NiCu3Ga4Al4 in I-42m
functional: r²SCAN, from the optical spectrum
free-carrier plasma energy: 7.93 eV